DFT results

Crystal, Space group, Case, Method, Remark, ²⁹Si a_iso [MHz], A_dip(²⁹Si) (A∥ = A_iso + 2A_dip) [MHz]
beta-Si₃N₄, "P6₃/m, #176", "Mn on the Si site (Mn_Si), charge -2, spin 5/2, about Cs symmetry, nucleus: Si with 4 N at 1.65 to 1.76 Å, 3.04 Å from the atom with the most spin, mean of 2 alike", DD-PBE0 on HSE06 geometries, the isotropic part lacks core polarization, -4.52, -0.54
diamond cubic Si, -, "H–Ag complex (Hᵢ–Ag_Si), charge +1, spin 1/2, about C1 symmetry, nucleus: Si with 3 Si at 2.31 to 2.38 Å and 1 Ag at 2.40 Å, 4.16 Å from the atom with the most spin", r²SCAN on HSE06 geometries, the isotropic part lacks core polarization, -24.2, -11.3
4H-SiC, -, "vacancy–C complex (V_Si–C_Si), 4H polytype, charge -2, spin 1, on the hexagonal site of Si and the quasi-cubic site of Si, about C1 symmetry, nucleus: Si with 4 C at 1.87 to 1.91 Å, 1.89 Å from the atom with the most spin, mean of 2 alike", HSE06, the isotropic part lacks core polarization, 18.4, 0.50
quartz (SiO₂), "P3₂21, #154", "C–C complex (C_Si–C_O), charge +1, spin 1/2, about C1 symmetry, nucleus: Si with 3 O at 1.60 to 1.62 Å and 1 C at 1.93 Å, 1.93 Å from the atom with the most spin", DD-PBE0 on HSE06 geometries, the isotropic part lacks core polarization, 49.2, 2.02